gaseous Ni(C8H17N4)2 (C8H17N4 has SMILES CN(C)N=CC=N[N-]C(C)(C)C), from the crystal with space group P-1, 2 formula units per primitive cell by r2SCAN on an unrelaxed geometry taken from a crystal → energy of the S = 0 state relative to the S = 1 state 88 kJ/mol
gaseous Ti(C15H27Si)2 (C15H27Si has SMILES Cc1c(C)c([Si](C)(C)C(C)(C)C)[c-](C)c1C), from the crystal with space group P21/c, 2 formula units per primitive cell, an ordered model of a disordered crystal by r2SCAN on an unrelaxed geometry taken from a crystal → energy of the S = 0 state relative to the S = 1 state 65 kJ/mol